DFT results

r2SCAN+rVV10 predicts that the etch step *WBr3 + *Br → WBr4(g) (the W is an adatom, and takes Br from the terrace) on W(110) at a terrace loading of 0.9 Br/nm² (simulation cell with a 1.13 nm² cross-section parallel to the surface) (remark: not checked against measurements; the initial surface has a lower form) has a reaction energy to the adsorbed product in its lowest form found of 0.28 eV.
DFT (LDA) predicts that La-doped layered hexagonal Al0.75Sc0.25N (16.7% of cation sites, layers held flat) (epitaxial constraint: wurtzite-phase (0001), biaxial strain 0%, single quasirandom configuration, Al28Sc12La8N48) (remark: not checked against measurements) has a ΔE relative to the wurtzite film of 275.1 meV per formula unit.